Calculated properties

ordered Fr2Se0.5S2.5 in Cm by LDA+SOC (remark: doubtful: it includes the strain energy of another functional's geometry) -> mixing energy relative to Fr2Se3 and Fr2S3 in the Cmc21 structure -0.035 meV/atom